Task: estimate the r2SCAN+rVV10 result for the band of the antisymmetric C-H stretch of CH2 bonded to C and N (the lower in wavenumber of 2 such; one mode per cell) at the reacting site before the step O-H* + (O)2Hf(NEtMe)2* → (O)3Hf(NEtMe)* + HNEtMe (earlier: Hf(NEtMe)4 binds at O-H and loses NEtMe as HNEtMe, then the grafted group loses NEtMe as HNEtMe to another O-H) on amorphous SiO2 surface carrying 4.1 × 10¹⁴ OH/cm² (1.5 nm² surface cell) (remark: not checked against measurements; one small patch, and a learned potential made the glass).
Answer: IR intensity per cell from the dynamic dipole normal to the surface 7.3 km/mol